DFT (r2SCAN) predicts that Co2FeGa (Fm-3m) has a net spin moment of 1.29 μ_B/atom. In the lab, it shows a saturation moment per atom of 1.29 μB (at 4.2 or 5 K).
RPBE gives Pd2Au3In3(20-21) (P-62m, #189) a surface energy per unit area of 0.55 J/m2.
DFT (r2SCAN) predicts that Ca2Al7 (R-3m, #166) has a calculated energy band gap of 0.00 eV.
r2SCAN+rVV10 predicts that AlGeSb (P-3m1) has a net spin moment of 0.00 μ_B/atom.
r2SCANh gives LaAg40Sb7S32 (Cm, #8) a mean atomic volume of 21.4 Å³ per atom.
DFT (r2SCAN) gives KTaO3(100) (Pm-3m, #221) a surface energy per unit area of 0.93 J/m2.
DFT (r2SCAN) predicts that a neutral Y vacancy in Y2In (P63/mmc) (Y-rich) has a formation energy of 1.20 eV.
DFT (r2SCAN) predicts that V_N^0 in CaTaO2N (Pmc2_1, #26) (N-rich growth conditions) has a formation energy of 4.15 eV.